Calculated properties

TiNbPdZn [P4mm], neutral Zn on the Nb site, 32 atoms/cell | GGA-PBEsol | density of states within about 0.4 eV of the Fermi level: 0.767 states/eV per atom